First-principles data

crystal & symmetry & case & method & remark & result \\
\hline
Li2PbS4Si & I-42m & - & r2SCAN meta-GGA & - & 6s orbital population per Pb atom (occupied states) 1.9; occupied Pb 6s band centre relative to the VBM -6.91 eV; 6p orbital population per Pb atom (occupied states) 1.4; 3p orbital population per Si atom (occupied states) 2.2; 3p orbital population per S atom (occupied states) 4.9; occupied S 3p band centre relative to the VBM -2.10 eV \\
actinium protactinium molybdenum oxide AcPaMo2O8 & I-4 & - & r2SCAN+U & - & average Bader charge of Ac 2.32 e; average Bader charge of Pa 3.01 e; average Bader charge of Mo 2.30 e; average Bader charge of O -1.24 e \\
nickel aluminum arsenide Ni6AlAs & P4/mmm & - & r2SCAN meta-GGA & - & volume scaling exponent of the magnetic moment 5.54; bulk modulus (K) 205 GPa \\
CsCl-type CdTm & Pm-3m & - & r2SCAN meta-GGA & - & formation energy -0.4 eV per atom \\
Br4I2Tl2V & Immm & - & r2SCAN+U+rVV10 shifted to the HSE06 gap & - & long-wavelength index of refraction 2.54; optical dielectric constant 6.47; refractive index n (λ = 589 nm) 2.78; Δn(λ → ∞) 0.139; 589 nm birefringence 1.010; direct optical absorption onset E_onset at 1 μm⁻¹ 1.35 eV \\
C12H24Si3 & Fdd2 & - & r2SCAN with spin–orbit coupling & - & valence-band spin splitting 0.00 meV; spin-orbit-induced spin splitting in the conduction band 1 meV \\
Y8CP3Se3 & R-3m & - & r2SCAN meta-GGA & - & unscreened Drude plasma frequency ħω_p 3.13 eV; smallest principal Drude plasma energy ħω_p 2.56 eV; ħω of the lowest plasmon 16.26 eV; solar absorptance of an opaque sample 63 %; T_vis of a 10 nm film 64 %; spectral width of the indefinite-permittivity range 0.00 eV \\
NaAgS2O3·H2O & Pc & - & r2SCAN meta-GGA & - & conduction-band effective mass 0.48 mₑ \\
lithium chromium chloride Li2CrCl4 & C2/m & - & r2SCAN+U shifted to the HSE06 gap & - & direct optical absorption onset E_onset at 1 μm⁻¹ 3.35 eV; calculated absorption onset relative to the band gap 0.08 eV; direct optical absorption onset E_onset at 10 μm⁻¹ 6.32 eV; absorption coefficient at 589 nm from direct transitions 0.00 per μm; ideal solar conversion efficiency of a 0.5 micron thick PV cell without phonon-assisted absorption 1.4 % \\
yttrium cobalt oxide Y2CoO5 & Pnma & - & r2SCAN+U & - & average Bader charge of Y 2.26 e; average Bader charge of Co 1.71 e; average Bader charge of O -1.25 e \\
In6I3BrCl2 & C2/m & - & r2SCAN+rVV10 & - & V/N 34 A^3/atom \\
samarium nickel germanide SmNi2Ge2 & I4/mmm & - & r2SCAN meta-GGA & - & CIELAB lightness 68; CIE a* 0.00; b* value -3; chroma C* 3 \\
S18Sb11 & P1 & Sb-121 Moessbauer spectrometry & r2SCAN+rVV10 & - & average isomer shift relative to InSb -5.08 mm/s \\
Ba2InCrTe5 & Cmc21 & - & r2SCAN+rVV10 & - & shear modulus 16.7 GPa; Young's modulus 42.8 GPa; negative ratio of transverse to axial strain 0.28; density 5.80 g/cm3; bulk modulus (K) 31.5 GPa; universal elastic anisotropy (AU) 0.65 \\
rubidium calcium zinc fluoride Rb3CaZn2F9 & P-3m1 & - & r2SCAN meta-GGA & - & valence-band hole effective mass within the ab plane 3.4 mₑ; mh* (∥ c) 4.2 mₑ \\
ScCo2Ga3 & Cmcm & - & r2SCAN meta-GGA & - & average Bader charge of Sc 1.54 e; average Bader charge of Co -0.62 e; average Bader charge of Ga -0.10 e \\
strontium rhodium indium arsenide Sr2Rh4InAs3 & P-4m2 & - & r2SCAN meta-GGA & - & reflectance at 450 nm 45 %; reflectance at 550 nm 52 %; reflectance at 633 nm 57 %; reflectance at 650 nm 57 % \\
PS4Y & I41/acd & - & HSE06 hybrid DFT & - & calculated minimum direct band gap 3.23 eV; calculated band gap with SOC 3.20 eV \\
CCr2Ge2Sc2 & I4/mmm & - & r2SCAN meta-GGA & - & PDOS(EF) of scandium 3d orbitals per eV per atom of Sc 0.67; PDOS(EF) of chromium 3d orbitals per eV per atom of Cr 0.90; PDOS(EF) of germanium 4s orbitals per eV per atom of Ge 0.019; PDOS(EF) of germanium 4p orbitals per eV per atom of Ge 0.22; PDOS(EF) of carbon 2p orbitals per eV per atom of C 0.19 \\
HfZr2Ni2Pt2As4 & Pm & - & r2SCAN meta-GGA & - & EFG tensor eigenvalue Vzz for Hf 10.6 ×10²¹ V/m²; asymmetry parameter η of the Hf EFG tensor 0.85; unsigned quadrupole coupling constant (QCC) of Hf 864 MHz; position of the highest-frequency peak in the hafnium NQR spectrum 171 MHz \\
C4H20MnN4Te2 & C2/c & - & r2SCAN+rVV10 shifted to the HSE06 gap & - & calculated absorption onset relative to the band gap 0.22 eV; direct optical absorption onset E_onset at 10 μm⁻¹ 4.51 eV; absorption coefficient at 589 nm from direct transitions 0.00 per μm; ideal solar conversion efficiency of a 0.5 micron thick PV cell without phonon-assisted absorption 6.8 % \\
intermetallic RhCuAuIn & Pmmm & - & r2SCAN meta-GGA & - & single-crystal elastic constant C11 220 GPa; single-crystal elastic constant C12 149 GPa; single-crystal elastic constant C13 122 GPa; single-crystal elastic constant C22 223 GPa; single-crystal elastic constant C23 123 GPa; single-crystal elastic constant C33 224 GPa \\
Heusler Pd2HfSn & Fm-3m & - & r2SCAN meta-GGA & - & CIELAB lightness 75; CIE a* 1; b* value 12; chroma C* 12 \\
CdSnVF6 & P-31c & - & r2SCAN+U & - & V/N 15 A^3/atom \\
francium sodium americium chloride Fr2NaAmCl6 & Fm-3m & - & r2SCAN+rVV10 & - & EFG tensor eigenvalue Vzz for Fr -0.55 ×10²¹ V/m²; asymmetry parameter η of the Fr EFG tensor 0.00; EFG tensor eigenvalue Vzz for Na -0.026 ×10²¹ V/m²; asymmetry parameter η of the Na EFG tensor 0.00; unsigned quadrupole coupling constant (QCC) of Na 0.066 MHz; position of the highest-frequency peak in the sodium NQR spectrum 0.033 MHz \\
tin selenide Sn3Se & Pmm2 & - & r2SCAN+rVV10 & - & ρλ along the worst axis 15.9 ×10⁻¹⁶ Ω m² \\
intermetallic HfNbCu & P4/nmm & - & r2SCAN meta-GGA & - & Bader volume averaged over Hf sites 16.0 Å^3; Bader volume averaged over Nb sites 19.2 Å^3; Bader volume averaged over Cu sites 16.2 Å^3 \\
Y3ScSb4 & Cmmm & - & r2SCAN+rVV10 & metallic, and in good metals electrons carry most of the heat & K/G 1.63; longitudinal acoustic velocity 4.57 km/s; transverse speed of sound 2.65 km/s; mean sound speed 2.94 km/s; Debye temperature 287 K; lower limit of lattice thermal conductivity 0.59 W/mK \\
rubidium plutonium chloride Rb3PuCl7 & Cm & - & HSE06 hybrid DFT & - & calculated Eg 2.0 eV \\
CsRb2InP2 & Ibam & - & r2SCAN+rVV10 & - & unsigned quadrupole coupling constant (QCC) of Rb 24.2 MHz; position of the highest-frequency peak in the rubidium NQR spectrum 12.7 MHz; EFG tensor eigenvalue Vzz for In -1.93 ×10²¹ V/m²; asymmetry parameter η of the In EFG tensor 0.55; unsigned quadrupole coupling constant (QCC) of In 36.0 MHz; position of the highest-frequency peak in the indium NQR spectrum 5.85 MHz \\
OSe3Te & P1 & - & r2SCAN+rVV10 & - & electron effective mass for density of states calculations 2.5 mₑ; conduction band effective density of states Nc at 300 K 1e+20 per cm³; energy offset of the second conduction band from the first 0.21 eV; effective mass of a hole (m*h) 1.0 mₑ; m*_DOS,h 1.6 mₑ; effective DOS Nv (T = 300 K) 4.9e+19 per cm³ \\
radium copper americium sulfide RaCuAmS3 & Cmcm & - & r2SCAN meta-GGA & - & PDOS(EF) of radium 6d orbitals per eV per atom of Ra 0.047; PDOS(EF) of copper 3d orbitals per eV per atom of Cu 0.10; PDOS(EF) of americium 6d orbitals per eV per atom of Am 0.055; PDOS(EF) of americium 5f orbitals per eV per atom of Am 1.83; PDOS(EF) of sulfur 3p orbitals per eV per atom of S 0.18 \\